Calculations on beta-SiB3 with r²SCAN yield a ρ_calc of 2.47 g/cm^3, an energy relative to competing phases of -43 meV/atom and an atomisation energy per atom of 5.85 eV atom⁻¹. When it is measured, the density is 2.52 g/cm³ (orthorhombic). With r²SCAN, we obtain for Au2Ti9C6Cl4 in P-31m a ρ_calc of 5.76 g/cm^3, an energy relative to competing phases of 78 meV/atom, an atomisation energy per atom of 5.89 eV atom⁻¹ and a density of states at the Fermi energy of 0.28 per eV per atom. Calculations on NiBeF6 in P21/c with r2SCAN+rVV10 yield a ρ_calc of 3.71 g/cm^3, an energy relative to competing phases of 7 meV/atom and an atomisation energy per atom of 4.09 eV atom⁻¹. Calculations on PbSe2 in I4/mcm with r2SCAN+rVV10 yield a ρ_calc of 7.56 g/cm^3, an energy relative to competing phases of 30 meV/atom, an atomisation energy per atom of 3.25 eV atom⁻¹ and a density of states at the Fermi energy of 0.01 per eV per atom.